Computed values

t-zirconium dioxide was studied in DFT (LDA), where its calculated Eg (direct) equals 4.109 eV. As measured, ZrO2 (tetragonal, P42/nmc) has a smallest direct gap of 5.87 eV (film, nanostructure, 5 nm layers in Al2O3 nanolaminate, Al2O3 absorption subtracted, optical transmission and reflection). Within PBE+D2, Co4 Sc1 Si1 in #187 is found to have a DOS within ~0.2 eV of EF of 1.163 states/eV per atom, a spin polarization around the Fermi energy of -60.46 % and a largest local spin magnetic moment μ_spin of 1.414 Bohr magnetons. Ge1 Rh3 in #221 was studied in DFT-PBE, where its calculated band gap Eg equals 0.00 eV. Within DFT-PBEsol, Mn3 Ni3 Sn2 in #38 ((001) biaxial strain, ε = -2.4%) is found to have a DOS within ~0.2 eV of EF of 0.819 states/eV per atom, a spin polarization around the Fermi energy of -4.60 %, a largest local spin magnetic moment μ_spin of 2.227 Bohr magnetons, a total energy per atom referenced to zero strain of 12.26 meV/atom and a mean biaxial stress (tension positive) of -6.704 GPa.